Calculated properties

Compound	Space group	Theory	Bulk modulus [GPa]
BAl3P3As	Pmm2	LDA	98
AlGa2P2As	P-3m1	PBEsol	95
Ba2Pd3	Immm	PBEsol	63
Ba3STe2	I4/mmm	PBEsol	35